Simulation summary

BaSrMgS₂I₂ (I4mm)
functional: MS2
average volume per atom: 30.8 Å³/atom